| Formula | Space group | Method | Result |
|---|---|---|---|
| Li2PdRh2O6 | C2/m | r2SCAN shifted to the HSE06 gap | n∞ 2.67; electronic contribution to the dielectric constant 7.14; refractive index n (λ = 589 nm) 3.16; double refraction at long wavelengths 0.567; refractive-index anisotropy at 589 nm 1.042; photon energy hν at the 1 per micron onset of direct absorption 2.00 eV |
| Y3ScRh4 | P4/mmm | r2SCAN | avg. Bader vol. (Y) 14.4 Å³; avg. Bader vol. (Sc) 10.5 Å³; avg. Bader vol. (Rh) 24.7 Å³ |
| GaRuSbO6 | P42nm | r2SCAN | total magnetic moment per atom 0.00 Bohr magnetons per atom |
| BaCaHgSb2 | Cmc21 | r2SCAN+rVV10 | per-atom electron population of the occupied Ba(5p) states 6.0; centroid of the occupied Ba 5p PDOS (E_VBM = 0) -13.96 eV; per-atom electron population of the occupied Hg(5d) states 9.9; centroid of the occupied Hg 5d PDOS (E_VBM = 0) -7.56 eV; per-atom electron population of the occupied Sb(5s) states 1.8; centroid of the occupied Sb 5s PDOS (E_VBM = 0) -9.10 eV |
| MgFe6Ge4 | R-3m | r2SCAN | average QTAIM charge of Mg 1.65 e; average QTAIM charge of Fe 0.20 e; average QTAIM charge of Ge -0.71 e |
| CePt3 | Pm-3m | r2SCAN | Im ε_inter at ħω = 0.5 eV 27; Im ε_inter at ħω = 0.75 eV 45; Im ε_inter at ħω = 1 eV 20; Im ε_inter at ħω = 1.25 eV 23; Im ε_inter at ħω = 1.5 eV 24; Im ε_inter at ħω = 2 eV 19 |
| Sn2(SO4)3 | P-1 | r2SCAN | per-atom electron population of the occupied O(2p) states 4.9; centroid of the occupied O 2p PDOS (E_VBM = 0) -3.61 eV |
| Ag2Ga2SeS3 | C2 | r2SCAN | C44 24.7 GPa; C55 16.3 GPa; C66 25.9 GPa; C15 -9.4 GPa; C25 -0.7 GPa; C35 2.3 GPa |
| Rb3NaCr2Br9 | P-3m1 | r2SCAN+U+rVV10 shifted to the HSE06 gap | computed excess of the optical onset over the energy gap 0.02 eV; photon energy hν at the 10 per micron onset of direct absorption 0.56 eV; absorption coefficient at 589 nm from direct transitions 2.8 per μm; ideal solar conversion efficiency of a 0.5 micron thick PV cell without phonon-assisted absorption 9.8 % |
| NaBi2US6 | R3 | r2SCAN+rVV10 | computed direct gap Eg^dir 1.43 eV; bandgap calculated with spin–orbit coupling (SOC) 0.94 eV |
| Ba2ZnHfTe5 | Cmc21 | r2SCAN+rVV10 shifted to the HSE06 gap | computed excess of the optical onset over the energy gap 0.31 eV; photon energy hν at the 10 per micron onset of direct absorption 2.29 eV; absorption coefficient at 589 nm from direct transitions 2.0 per μm; ideal solar conversion efficiency of a 0.5 micron thick PV cell without phonon-assisted absorption 19.9 % |
| LaFeSi2 | P-1 | r2SCAN | per-atom electron population of the occupied La(5d) states 2.4; La 5d-band center vs. EF (occupied states) -2.72 eV; per-atom electron population of the occupied La(4f) states 0.2; La 4f-band center vs. EF (occupied states) -1.85 eV; per-atom electron population of the occupied Fe(3d) states 6.9; Fe 3d-band center vs. EF (occupied states) -2.19 eV |
| Hf6CrSi2 | P-62m | r2SCAN | logarithmic derivative of the magnetic moment with respect to volume 3.35; bulk modulus −V(∂P/∂V) 122 GPa |
| NiRh4Ga3 | Pmmm | r2SCAN | optical absorption per unit volume of a small spherical particle in water between 400 and 700 nm 14 μm²/μm³; optical absorption per unit volume of a small spherical particle in water between 700 and 1350 nm 4.4 μm²/μm³ |
| Ca3Ag2Ge4 | C2/m | r2SCAN | λ at the reflectance dip 550 nm; dip reflectivity R_dip 37 % |
| PbCdO3 | R-3 | r2SCAN | in-plane (ab) hole effective mass 3.4 m0; effective mass of holes in the c direction 2.8 m0 |
| PtCrSbO6 | P42nm | r2SCAN+U | per-atom electron population of the occupied Pt(5d) states 7.6; centroid of the occupied Pt 5d PDOS (E_VBM = 0) -4.04 eV; per-atom electron population of the occupied Cr(3d) states 4.0; centroid of the occupied Cr 3d PDOS (E_VBM = 0) -2.54 eV; per-atom electron population of the occupied Sb(5s) states 0.7; centroid of the occupied Sb 5s PDOS (E_VBM = 0) -9.19 eV |
| TiRhGa5 | P4/mmm | r2SCAN | avg. Bader vol. (Ti) 11.3 Å³; avg. Bader vol. (Rh) 18.8 Å³; avg. Bader vol. (Ga) 16.3 Å³ |
| Ca2Rh5GeSi2 | P4/mbm | r2SCAN | computed E_gap 0.00 eV |
| Sr2Ir3Ge5 | Ibam | r2SCAN | per-atom electron population of the occupied Ir(5d) states 8.2; Ir 5d-band center vs. EF (occupied states) -2.97 eV; per-atom electron population of the occupied Ge(4s) states 1.5; Ge 4s-band center vs. EF (occupied states) -8.99 eV; per-atom electron population of the occupied Ge(4p) states 2.9; Ge 4p-band center vs. EF (occupied states) -3.64 eV |
| carbon tetrafluoride | C2/c | r2SCAN+rVV10 | bandgap pressure coefficient αP 253 meV/GPa; computed dE_g/d ln V -2.51 eV; computed rate of change of the minimum vertical gap with the natural logarithm of volume -2.63 eV; bulk modulus −V(∂P/∂V) 9.9 GPa |
| NaLiPbCl4 | Imma | r2SCAN+rVV10 | computed E_gap 3.93 eV |
| AgZn4Al2 | R-3m | r2SCAN | hyperbolic spectral bandwidth Δ(ħω) 0.00 eV; mean ε2 over 800–2500 nm (interband only, no Drude term) 85 |
| RbHgZnCl5 | C2/c | r2SCAN+rVV10 | per-atom electron population of the occupied Rb(4p) states 6.0; centroid of the occupied Rb 4p PDOS (E_VBM = 0) -8.46 eV; per-atom electron population of the occupied Hg(5d) states 10; centroid of the occupied Hg 5d PDOS (E_VBM = 0) -5.21 eV; per-atom electron population of the occupied Zn(3d) states 10; centroid of the occupied Zn 3d PDOS (E_VBM = 0) -4.94 eV |